Simulation summary

| Crystal | Case | Theory | Remark | Result |
|---|---|---|---|---|
| monoclinic ZrO<sub>2</sub>(-111) hydroxylated to 4.5 bridged OH groups/nm² | S atom (in SH; bonded to H, and to 2 Zr of the surface; accepting an H bond from O) of reacted H2S (split into SH (on Zr) and H (on O)), surface coverage 0.75 nm⁻² | HSE06 ΔSCF on r2SCAN+rVV10 geometries | its lab check passed, but had no case like this; other products may be lower | core-level S 2p3/2 binding energy (from the vacuum level of the adsorbate-free surface, calibrated to one measured line) 166.51 eV |
| dehydrated a-SiO<sub>2</sub> (strained, exposed Si sites, 1.4 free OH nm⁻²) | S atom (bonded to 2 H, and to Si of the surface) of intact adsorbed H2S, surface coverage 0.69 nm⁻² | r2SCAN ΔSCF on r2SCAN+rVV10 geometries | its lab check passed, but had no case like this; one small patch, and a learned potential made the glass; the surface is metastable, as it has a lower form | core-level S 2p3/2 binding energy (from the vacuum level of the adsorbate-free surface, calibrated to one measured line) 171.73 eV |
| pristine p(2×2)-reconstructed Si(100) with buckled dimers | S atom (bonded to H and C, and to Si of the surface) of intact adsorbed MeSH, surface coverage 0.85 nm⁻² | HSE06 ΔSCF on r2SCAN+rVV10 geometries | its lab check passed, but had no case like this; at best metastable, as a reacted form is lower | core-level S 2p3/2 binding energy (from the vacuum level of the adsorbate-free surface, calibrated to one measured line) 169.49 eV |
| hydroxylated (-111) face of monoclinic-phase HfO<sub>2</sub> bearing 2.3 terminal and 2.3 bridging OH groups per square nanometer | S atom (bonded to 2 H, and to Hf of the surface; donating an H bond to O) of intact adsorbed H2S, surface coverage 0.76 nm⁻² | r2SCAN ΔSCF on r2SCAN+rVV10 geometries | its lab check passed, but had no case like this | core-level S 2p3/2 binding energy (from the vacuum level of the adsorbate-free surface, calibrated to one measured line) 168.40 eV |
| amorphous Al2O3 on monolayer MoS2 | mean line of the regular S atoms inside the monolayer MoS2 in a stack | PBEsol ΔSCF on HSE06+D3(BJ) geometries | one small model of the interface | core-level S 2p3/2 binding energy (from the valence band maximum of monolayer MoS2, calibrated to one measured line) 161.31 eV |
| bare Mo(110) slab | S atom (bonded to 4 Mo of the surface) of reacted H2S (split into S (on Mo) and 2 × H (on Mo)), surface coverage 0.89 nm⁻² | RPBE ΔSCF on r2SCAN+rVV10 geometries | other products may be lower | core-level S 2p3/2 binding energy (from the Fermi level, calibrated to one measured line) 161.71 eV |
| (2×2) phase of fcc-site O on Ir(111) at 1/4 ML coverage | S atom (bonded to 3 Ir of the surface) of reacted COS (split into CO (on Ir) and S (on Ir)), surface coverage 0.98 nm⁻² | RPBE ΔSCF on r2SCAN+rVV10 geometries | its lab check passed, but had no case like this; other products may be lower | core-level S 2p3/2 binding energy (from the Fermi level, calibrated to one measured line) 162.12 eV |
| bare, unpassivated (110) RuAl | S atom (in C4H4S; bonded to C, and to 2 Ru and Al of the surface) of reacted thiophene (rearranged), surface coverage 1.00 nm⁻² | r2SCAN ΔSCF on r2SCAN+rVV10 geometries | its lab check passed, but had no case like this; other products may be lower | core-level S 2p3/2 binding energy (from the Fermi level, calibrated to one measured line) 162.44 eV |
| zinc-blende ZnS(110), with one H2S for each top Zn, a third of them split into SH and H | surface S atom (bonded to 4 Zn; 3.8 Å below the surface's top heavy atom) | r2SCAN ΔSCF on r2SCAN+rVV10 geometries | its lab check passed, but had no case like this; the surface is metastable, as it has a lower form | core-level S 2p3/2 binding energy (from the vacuum level, calibrated to one measured line) 166.49 eV; core-level S 2p3/2 binding-energy shift (relative to the substrate's own line) 0.12 eV; initial-state part of the S 2p3/2 shift (relative to the substrate's own line) 0.05 eV; final-state (screening) part of the S 2p3/2 shift (relative to the substrate's own line) 0.07 eV |
| O(2×2)/Ru(0001) surface with hcp-site O at 1/4 ML coverage | S atom (bonded to H and C, and to Ru of the surface; donating an H bond to O) of intact adsorbed PhSH, surface coverage 0.99 nm⁻² | PBEsol ΔSCF on r2SCAN+rVV10 geometries | its lab check passed, but had no case like this; at best metastable, as a reacted form is lower | core-level S 2p3/2 binding energy (from the Fermi level, calibrated to one measured line) 163.51 eV |
| bare, unpassivated (100) TiN | S atom (in CH3O2S; bonded to 2 O and C) of reacted MeSO3H (split into CH3O2S (on Ti) and OH (on Ti)), surface coverage 0.86 nm⁻² | PBEsol ΔSCF on r2SCAN+rVV10 geometries | its lab check passed, but had no case like this; other products may be lower | core-level S 2p3/2 binding energy (from the Fermi level, calibrated to one measured line) 166.74 eV |
| gaseous sulfur tetrafluoride (SF4) | S atom (bonded to 4 F), single molecule in vacuum | PBEsol ΔSCF on r2SCAN+rVV10 geometries | - | core-level S 2p3/2 binding energy (from the vacuum level, calibrated to one measured line) 177.05 eV; core-level S 2p3/2 binding-energy shift (relative to S bonded to 2 H in gaseous H2S) 6.85 eV |
| hydroxylated hexagonal La2O3(0001), with 10.0 OH per nm² | S atom (in C2H5S; bonded to C, and to 2 La of the surface; accepting an H bond from O) of the adsorbed product of the step OH* + EtSH → SEt* + H2O, coverage 0.83 per nm² | r2SCAN ΔSCF on r2SCAN+rVV10 geometries | its lab check passed, but had no case like this; one of several forms of this termination; the surface is metastable, as it has a lower form; the product may have lower forms; a little less sure, as it converged slowly | core-level S 2p3/2 binding energy (from the vacuum level of the adsorbate-free surface, calibrated to one measured line) 165.02 eV |
| hydroxylated wurtzite ZnO(0001) (5.6 bridging OH/nm²) | S atom (in SH; bonded to H, and to Zn of the surface; accepting an H bond from O) of reacted H2S (split into SH (on Zn) and H (on O)), surface coverage 0.92 nm⁻² | r2SCAN ΔSCF on r2SCAN+rVV10 geometries | its lab check passed, but had no case like this; the slab has an unscreened polarization field; the slab's own field lowers the top's lines by roughly 0.2 eV against the substrate's; other products may be lower | core-level S 2p3/2 binding energy (from the vacuum level of the adsorbate-free surface, calibrated to one measured line) 165.30 eV |
| bare Rh(111) slab | S atom (bonded to 3 Rh of the surface) of adsorbed atomic S, surface coverage 1.01 nm⁻² | r2SCAN ΔSCF on r2SCAN+rVV10 geometries | - | core-level S 2p3/2 binding energy (from the Fermi level, calibrated to one measured line) 161.56 eV |
| bare NiAl(110) | S atom (bonded to H and C, and to Ni of the surface) of intact adsorbed MeSH, coverage 1.08 per nm² | PBEsol ΔSCF on r2SCAN+rVV10 geometries | its lab check passed, but had no case like this | core-level S 2p3/2 binding energy (from the Fermi level, calibrated to one measured line) 163.76 eV |